Calculated properties

Rh(111) (clean surface), surface Rh atom (bonded to 9 Rh, and to Pt of the adsorbate; level with the adsorbate-free surface's top heavy atom; one of 2 alike) beside intact adsorbed Pt(MeCp)Me3, surface coverage 1.01 nm⁻² | PBEsol ΔSCF on r²SCAN+rVV10 geometries (remark: its lab check passed, but had no case like this; partly dissociated, with a bond stretched by over 18%) | Rh 3d5/2 binding energy (referenced to the Fermi level, calibrated to one measured line) 306.74 eV | ΔE_B(Rh 3d5/2) relative to the substrate line -0.48 eV